Simulation summary

Within r2SCAN, CuAl₃ [Pnma] is found to have an abs. cross section per particle volume (small sphere in water, 400–700 nm) of 5.6 μm²/μm³ and an abs. cross section per particle volume (small sphere in water, 700–1350 nm) of 1.9 μm²/μm³.

CaIn₂Se₄ [I422] was studied in HSE06, where its calculated band gap Eg equals 2.40 eV.

Within r2SCAN, beta-Li3N [P63/mmc] is found to have a rigidity modulus of 50.0 GPa, a Young's modulus of 122 GPa, a Poisson coefficient of 0.22, a mass per unit volume of 1.72 g/cm³, an inverse volume compressibility of 71.4 GPa and an AU of 0.33. Experimentally, Li3N (hexagonal, P6/mmm) has a density of 1.27 g/cm³ (298 K).

Within HSE06, K₃OsH₇ [Fmm2] is found to have a calculated smallest valence-to-conduction band separation at the same k-point of 4.06 eV, a bandgap calculated with spin–orbit coupling (SOC) of 3.89 eV and a calculated min. direct gap (incl. SOC) of 3.89 eV.

Within r2SCAN, SrMnAl₁₁ [C2/m] is found to have a rigidity modulus of 43.0 GPa, a Young's modulus of 108 GPa, a Poisson coefficient of 0.25, a mass per unit volume of 3.21 g/cm³, an inverse volume compressibility of 70.6 GPa and an AU of 0.42.

KSb₄O₆I [P6/mmm] was studied in r2SCAN, where its n(K 3p) per atom summed over filled states equals 6.0, its centre of gravity of the occupied K 3p states with respect to the top of the valence band equals -12.76 eV, its n(Sb 5s) per atom summed over filled states equals 1.5, its centre of gravity of the occupied Sb 5s states with respect to the top of the valence band equals -6.43 eV, its n(Sb 5p) per atom summed over filled states equals 1.6 and its centre of gravity of the occupied Sb 5p states with respect to the top of the valence band equals -3.87 eV.

Within r2SCAN, NbAu [P4/mmm] is found to have a CIELAB lightness L* of 80, an a* (CIELAB colour) of 1, a b* value of 5 and a C* value in CIELAB color space of 5.

Within r2SCAN, Zr₄Fe [I4/m] is found to have a highest spin moment in any atom-centred sphere of 1.65 μB.

Within r2SCAN+rVV10, Y₈As₃PSe₃ [R3̄m] is found to have a DOS-weighted average of E − EF over occupied P 3p states of -3.34 eV, a n(Se 4p) per atom summed over filled states of 4.6 and a DOS-weighted average of E − EF over occupied Se 4p states of -4.87 eV.

Ag3Bi3TiS8 [R-3m] was studied in r2SCAN, where its n(Ag 4d) per atom summed over filled states equals 9.8, its centre of gravity of the occupied Ag 4d states with respect to the top of the valence band equals -3.51 eV, its n(Bi 6s) per atom summed over filled states equals 2.0, its centre of gravity of the occupied Bi 6s states with respect to the top of the valence band equals -10.66 eV, its n(Bi 6p) per atom summed over filled states equals 2.2 and its n(Ti 3d) per atom summed over filled states equals 2.5.

K₂LiInBr₆ [P2₁/c] was studied in r2SCAN+rVV10, where its n(K 3p) per atom summed over filled states equals 6.0, its centre of gravity of the occupied K 3p states with respect to the top of the valence band equals -11.58 eV, its n(In 5s) per atom summed over filled states equals 0.9, its centre of gravity of the occupied In 5s states with respect to the top of the valence band equals -5.40 eV, its n(In 5p) per atom summed over filled states equals 1.5 and its n(Br 4p) per atom summed over filled states equals 5.5.

Within r2SCAN+rVV10, recoil-free γ-ray resonance absorption by tin-119 in SrSn₂P₂ [R3̄m] is found to have a Sn IS vs. CaSnO₃ or SnO₂ of 2.74 mm/s, a Mössbauer quadrupole splitting of tin of 0.65 mm/s, a Vzz at the Sn nucleus of -7.81 ×10²¹ V/m² and a (Vxx − Vyy)/Vzz at the Sn site of 0.00.